Calculated properties

a-InGaZnO4 (low density, 5.24 g/cc), In atom (bonded to 5 O at 2.09 to 2.21 Å), non-defective cell, melt-quench realization 5 | r²SCAN with semicore states (remark: such values missed their lab check, which had only other elements; a learned potential made the glass) | C_Q(¹¹⁵In) 207 MHz